Crystal, Symmetry, System, Functional, Remark, Result
tetragonal WOBr4, I4, (001) plane strained biaxially by -0.75%, LDA, doubtful, volume per atom 23 Å³ per atom
NbPtCu4, F-43m, +1.2% biaxial strain in the (001) plane, BLYP, -, DOS within ~0.2 eV of E_F 0.596 states/eV per atom
tetragonal SrAgAsS4, I-4, -, PBEsol, doubtful: it relaxed to a cell whose proportions differ from the given one's by over 8%, formation energy -0.6 eV atom⁻¹
tetragonal Na2ScRuO6, P4/mmm, P4/mmm atomic arrangement with 33% mixed pairs, OFR2, -, total magnetic moment per atom 0.1 μ_B/atom
orthorhombic HfMo2N2, Immm, -, LDA, doubtful: it includes the strain energy of another functional's geometry, formation energy -1.0 eV atom⁻¹
tetragonal CdGa2GeAs4, I-42m, -, r2SCAN-L, -, formation energy -0.3 eV atom⁻¹
monoclinic Ag7Ni3, C2/m, -, EAM (force field), -, lowest zone-center optical phonon frequency (negative if imaginary) 45.38 cm⁻¹
orthorhombic Co6Ni2AgAl6, Fmmm, -, PBEsol, -, total magnetic moment per atom 0.5 μ_B/atom
tetragonal PdNi2Sn, P4/mmm, -, TASK, -, DOS within ~0.2 eV of E_F 0.531 states/eV per atom; avg. Fermi velocity v_F 1.849 10⁵ m/s
ε-Cu3Sn, Pmmn, +4.5% shear deformation between [010] and [100], PET-OMat-S (machine-learned potential), -, strain energy per atom 4.866 meV atom⁻¹; shear stress 2.455 GPa
monoclinic La8P2Te4SeS, C2/m, -, r2SCAN, -, average P-site bond length (6 nearest neighbors) 2.965 Å
orthorhombic Rh7Ge, Pmm2, -, PBEsol, -, formation energy -0.1 eV atom⁻¹
cubic Pb3ZnS4, P-43m, with the lattice vectors of Pb3ZnSe4, PBEsol, -, median energy of optical excitations 3.919 eV
trigonal Pt4Cu5Al3, P3m1, with the lattice vectors of Ag4Cu5Al3, HISS+SOC, -, DOS within ~0.4 eV of E_F 0.260 states/eV per atom
hexagonal Pd2Ge, P-62m, -, MS2, -, DOS within ~0.2 eV of E_F 0.235 states/eV per atom
orthorhombic Cs2PbTe2, Ibam, (001) plane strained biaxially by -1.2%, r2SCAN+rVV10, -, calculated direct band gap 1.910 eV
cubic Hf3Rh, Pm-3n, -, HSEsol, -, calculated E_g 0.0 eV
GaAlP2, Cm, -, r2SCAN, -, mass per unit volume 3.232 g/cm^3; average nearest-neighbor distance 2.361 Å; cell parameter a 14.33 Å; length of lattice vector b 3.853 Å; lattice constant c 9.205 Å; angle between the a and c axes of the conventional cell 105.8 degrees
tetragonal CdLi2SiTe4, I-42m, -, r2SCAN, without LO-TO splitting, highest optical phonon frequency at Γ 379 cm⁻¹
tetragonal V3Ta2Al, P4/mmm, -, HSE06, -, incompressibility 180 GPa
W2Re3S6Se4, Cm, at 4 GPa, r2SCAN+D3(BJ), -, DOS within ~0.4 eV of E_F 0.291 states/eV per atom
tetragonal Gd3HfO, P-4m2, -, MACE-MPA-0 (machine-learned potential), -, Debye temperature from elastic wave velocities 244.4 K
Nb3Ti2Mo2, R-3m, -, r2SCAN, -, incompressibility 174 GPa
cubic ordered Al0.75In0.25N, Pm-3m, -, HSEsol, -, threshold energy for strong absorption (10 per micrometer) 5.347 eV; reflectivity R(λ = 589 nm) 15.73 %; real part of the complex refractive index at 589 nm 2.315; Im(ñ) at 589 nm 0.000; real part of the complex refractive index at 193 nm 3.064; Im(ñ) at 193 nm 0.385